DFT results

We ran r²SCAN+D4 on N substituting for O (site 3 of 4) in Rb4CuSi2O7 (space group P-1) (1 in 14) and found that its total magnetic moment per cell is 3 Bohr magnetons and its largest local magnetic moment (spin contribution) is 0.623 Bohr magnetons.

When a BeZnTe₂(010) slab (space group #33) (16.5 Å thick layer) is calculated with DFT-PBEsol, the γ_surf is 0.37 J m⁻².

When the (10-10) surface of CaCu2Si (space group R-3m) (3.5 Å film) is calculated with hybrid DFT (HSE06), the calculated energy band gap is 0.00 eV.

We ran PET-OMat-S (machine-learned potential) on a neutral Pt interstitial in Pt3CuAl6 (space group P3m1) (40-atom cell, from the pure elements) and found that its formation energy E_f is -1.58 eV.

We ran DFT-PBEsol on a neutral Sb interstitial in BaIrSbO6 (space group P312) (27-atom cell, from the pure elements) and found that its formation energy E_f is -1.81 eV.

We ran r²SCAN+rVV10 on Pd₈AuSn₂ (space group #71) and found that its D(E) averaged from about 0.4 eV below to about 0.4 eV above EF is 0.395 states/eV per atom.

We ran r²SCAN+rVV10 on an isolated sheet of TiCl₂ (space group #160) (4 monolayers) and found that its calculated Eg^dir is 1.121 eV.

When a neutral vacant P site (Va_P) (5-fold site) in Ca₂Pt₇CuP₃ (space group #119) (26-atom cell, chemical potentials of the pure elements) is calculated with SOGGA (remark: doubtful: it includes the strain energy of another functional's geometry), the formation energy E_f is 3.88 eV.

We ran r²SCAN+SOC on Nb substituting for Sc (site 1 of 3) in Sc3Zr (space group C2/m) (1 in 24) (remark: doubtful: it includes the strain energy of another functional's geometry) and found that its ΔE_sub is 0.26 eV.

We ran DFT (r2SCAN) on Ni₄B₄ClF₁₉ (space group #5) (remark: not the ground state) and found that its largest local magnetic moment (spin contribution) is 1.771 Bohr magnetons.

We ran hybrid DFT (HSE06) on a neutral O vacancy (site 3 of 6) in Mg3Ga2O6 (space group R3m) (33-atom cell) and found that its calculated maximum bandgap in the neighbourhood of the Fermi energy is 3.078 eV and its calculated E_gap (HOMO-LUMO) is 3.078 eV.

When the (010) surface of HT-TiPtGe (space group Pnma) (7.7 Å film) is calculated with DFT (LDA), the D(E) averaged from about 0.2 eV below to about 0.2 eV above EF is 0.831 states/eV per atom.

We ran optB88-vdW on Sr2PbO4-type Cd₂SnO₄ and found that its calculated maximum bandgap in the neighbourhood of the Fermi energy is 0.526 eV and its calculated E_gap (HOMO-LUMO) is 0.526 eV.

When SrUO4 (space group R-3m) is calculated with DFT (r2SCAN) (remark: doubtful), the electron band mass is 3.71 m_0.

When a substitutional Au impurity at the Mg site (Au_Mg) in MgLaNO (space group #26) (site fraction 1/8) is calculated with HISS, the calculated maximum bandgap in the neighbourhood of the Fermi energy is 1.919 eV, the calculated E_gap (HOMO-LUMO) is 0.000 eV, the total magnetic moment per cell is 1 Bohr magnetons and the largest local magnetic moment (spin contribution) is 0.260 Bohr magnetons.

We ran DFT (LDA) on a neutral vacant P site (Va_P) (site 1 of 5) in Ga₄Al₆P₅Sb₅ (space group #1) (40-atom cell, chemical potentials of the pure elements) (remark: doubtful: it includes the strain energy of another functional's geometry) and found that its formation energy E_f is 3.70 eV.

We ran hybrid DFT (HSE06) on a LiTlZnSe₂(010) slab (space group #12) (8.3 Å thick layer) and found that its electron affinity χ is 2.71 eV.

When a ZrGe(010) slab (space group #63) (5.0 Å thick layer) is calculated with GAM (remark: doubtful: it includes the strain energy of another functional's geometry), the γ_surf is 1.47 J m⁻².

When a neutral vacant La site (Va_La) in La₂ZnPtO₆ (space group #148) (cell size N_atoms = 30) is calculated with DFT-PBEsol (remark: doubtful: the moment doesn't fit the electron count, so bands are partly filled on this k-mesh), the calculated maximum bandgap in the neighbourhood of the Fermi energy is 1.593 eV and the calculated E_gap (HOMO-LUMO) is 0.000 eV.

We ran WC on a Zn₂OS(110) slab (space group #122) (5.2 Å thick layer) (remark: doubtful: it includes the strain energy of another functional's geometry) and found that its γ_surf is 0.83 J m⁻².

We ran DFT (r2SCAN) on a neutral Pt vacancy in PtAg7 (space group Fm-3m) (32-atom cell, Pt-rich) and found that its formation energy E_f is 1.46 eV.

We ran DFT (r2SCAN) on a neutral vacant Ta site (Va_Ta) in Ta₂PtAl₃ (space group #166) (cell size N_atoms = 24) and found that its D(E) averaged from about 0.4 eV below to about 0.4 eV above EF is 0.451 states/eV per atom.

We ran DFT-PBEsol on Ca₂Zn₃Al (space group #194) and found that its cell volume per atom is 19.4 A^3/atom.

When the (110) surface of VRu2Ga (space group Fm-3m) (4.2 Å film) is calculated with optB88-vdW, the work function is 4.98 eV.